formula, space group, theory, separation of the two highest valence bands in the VBM spin channel [eV]
Sr2NpZrO6, C2/m, r²SCAN, 0.01
Pu3Sc3LiS8, R-3m, r²SCAN, 0.00
RbCmW2O8, C2/c, r²SCAN, 0.00
HfCrSr2O6, I4/m, r2SCAN+U, 0.00
MoGaSr4O8, Cmmm, r2SCAN+U, 1.37
RbRu2P4O14, P-1, r²SCAN, 0.03
Fe2NdBaO5, Pmma, r2SCAN+U, 0.00
RuNaRb2F6, Fm-3m, r²SCAN, 0.00